bare (-111) surface of monoclinic HfO2, C atom (in C9H24HfN3; bonded to 3 H and C; C-C 1.52 Å) of the adsorbed product of the step Hf(NEtMe)4 → Hf(NEtMe)3* + NEtMe*, at a coverage of 0.76/nm² | PBEsol ΔSCF on r2SCAN+rVV10 geometries (remark: not checked against measurements; the product may have lower forms) | shift in C 1s binding energy from that of C bonded to 3 H and another C in tetrakis(ethylmethylamino)hafnium vapour: 0.01 eV
clean TiN(100) surface, C atom (bonded to O and 2 C, and to Ti of the surface) of intact adsorbed acetone, at a coverage of 0.86/nm² | RPBE ΔSCF on r2SCAN+rVV10 geometries (remark: not checked against measurements) | core-level C 1s binding-energy shift (relative to C bonded to O and 2 C in gaseous acetone, after adding the adsorbate-free surface's work function): -6.17 eV